* Zn8In8PO19 (R3m): r2SCAN+D3(BJ)-ATM calculated highest occupied to lowest unoccupied eigenvalue gap 0.000 eV
* intermetallic YScPd (P31m, #157), neutral missing scandium atom, 27-atom cell, chemical potentials of the pure elements: r2SCAN+D3(BJ)-ATM defect formation enthalpy ΔHf 1.7 eV
* CaRu2GeAs (I4mm, #107), (100) surface plane, 4.2 Å slab: SevenNet-l3i5 (machine-learned potential) surface energy γ 1.4 J/m2
* MnGa2S3Te (P1, #1), neutral missing sulfur atom (site 2 of 3), 35-site supercell: DFT-r2SCAN total magnetization of the cell 25 μB, maximum local spin moment 4.395 μB
* CsRbAuP (cesium rubidium gold phosphide) (Ama2, #40), (010) surface plane, 11.4 Å slab: HISS calculated E_gap 0.0 eV
* intermetallic Y6PtIn2 (P-62m, #189): DFT-PBEsol DOS near EF (about ±0.4 eV) 1.346 states/eV per atom
* ordered NbW0.8Mo0.2 (P4/mmm, #123), (101) surface plane, 12.6 Å slab: DFT-r2SCAN calculated E_gap 0.0 eV
* intermetallic Pd5CuGa6 (Cmmm, #65), (010) surface plane, 19.5 Å slab: PET-OMat-S (machine-learned potential) surface energy γ 0.7 J/m2